Compound  Method  Remark  Nearest-neighbor Y–B distance in charge state 0 [Å]  Bader charge of Y for the defect in charge state 0 [e]  net spin polarization N_↑ − N_↓ in the -1 charge state [μ_B]  Nearest-neighbor Y–B distance in charge state -1 [Å]  Bader charge of Y for the defect in charge state -1 [e]
Y on N's site in free-standing monolayer h-BN  HSE06 hybrid DFT  the same atoms are lower as another defect; such sites, shapes and spins missed their lab check  2.31  1.46  1  2.42  0.88